DFT results

compound & functional & remark & result \\
\hline
Y$_{2}$SiO$_{5}$(11$\bar{1}$) [C2/c] on BaTe$_{3}$(101) [P$\bar{4}$2$_{1}$m] & r²SCAN+rVV10 & - & work of separation 1.02 J/m²; shortest distance across 2.45 Å; interface dipole -0.70 eV \\
BaF$_{2}$(110) [Fm$\bar{3}$m] on Ru(10$\bar{1}$0) [P6$_{3}$/mmc] & r²SCAN+rVV10 & an idealized interface; this method failed its lab check & inverse interface capacitance with frozen ions -0.5 m²/F; added equivalent oxide thickness with frozen ions -0.2 Å \\
CdTe/Zn$_{0.25}$Cd$_{0.75}$Te heterojunction, pseudomorphic on CdTe(110) & HSE06 + spin-orbit coupling & - & electron barrier from the first layer into the second 0.006 eV; hole barrier from the first layer into the second -0.044 eV; computed first layer's gap 1.266 eV; computed second layer's gap 1.229 eV \\
Mo$_{5}$Si$_{3}$/Ge(111) interface & r²SCAN & - & interface energy 1.34 J/m² \\
Fm-3m LaSb(100) on Pc Ag2ZnSiS4(010) & r²SCAN+rVV10 with HSE06 band edges & this method failed a lab check: a barrier's change between two metals on one substrate & electron barrier 0.88 eV; hole barrier 2.10 eV \\
F-43m CuBr(110) on F-43m BeTe(110) & r²SCAN+rVV10 with dielectric-dependent hybrid r²SCAN band edges & not checked against measurements & valence offset (film less substrate) -0.77 eV; conduction offset (film less substrate) -0.82 eV \\
Au$_{5}$Sn/SiGe(110) interface & r²SCAN with HSE06 band edges & this method failed its lab check & electron barrier 0.86 eV; hole barrier 0.18 eV \\
PtSn$_{2}$/GaAs(001) interface & r²SCAN with HSE06 band edges & this method failed its lab check & electron barrier 0.70 eV; hole barrier 0.53 eV \\